We ran PBE0-D3(BJ)//ωB97X-D3(BJ) on the gas-phase adduct of Hf(OH)I3 with H2O preceding protonolysis to Hf(OH)2I2 and HI (singlet) (remark: not checked against measurements) and found that its relative enthalpy ΔH at 298 K (isolated reactants taken as zero) is -62.9 kJ mol⁻¹.
When a C atom (bonded to 2 H and 2 C; one of 2 alike) of intact adsorbed trimethyl(pyrrolidino)silane on pristine W(110) (coverage 0.88 per nm²) is calculated with PBEsol ΔSCF on r2SCAN+rVV10 geometries (remark: its lab check passed, but had no case like this), the C 1s core-level binding energy relative to EF (calibrated against one experimental peak) is 285.47 eV.
When the gas-phase protolysis BBr(NH2)2 + NH3 → B(NH2)3 + HBr is calculated with r2SCAN-D4//ωB97X-D3(BJ), the enthalpy of reaction at 298 K is 9.8 kJ mol⁻¹.
When a bilayer of GaSe-type Ga2SeTe (Te-Ga-Ga-Se from the bottom) on ZrSe2 in AbC AccA stacking (sites lettered from the bottom, anions in capitals, strained to a common lattice) is calculated with r2SCAN+rVV10 (remark: not checked against measurements; rough, as the gap is nearly or fully closed), the absolute Γ-point VBM position (referenced to the vacuum above) is -5.460 eV, the contribution of layer 1 from the bottom to the valence band maximum is 0.00 %, the contribution of layer 2 from the bottom to the valence band maximum is 100 %, the E_CBM at M w.r.t. the vacuum above the top surface is -5.341 eV, the CBM weight on layer 1 from the bottom is 99 % and the CBM weight on layer 2 from the bottom is 1 %.